{"compound": "amorphous InGaZnO4 of low density (5.53 g/cm³)", "system": "In atom (bonded to 6 O; 3.56 Å from the defect) at an O vacancy (charge +2; the missing O was bonded to 3 In; nearest metals In at 2.3 Å, In at 2.4 Å, In at 3.0 Å, Ga at 3.5 Å and In at 3.6 Å)", "method": "DFT-r2SCAN", "remark": "not checked against measurements; a learned potential made the glass; includes a lasting rearrangement of the glass; without the cell's charged background, about 0.2 eV higher per unit of positive charge; with the core hole its sign may differ", "initial-state ΔBE(In 1s) vs. the In mean in the defect-free film [eV]": 0.10, "initial-state indium 1s core-electron binding energy minus that of the same atom without the defect [eV]": 0.07}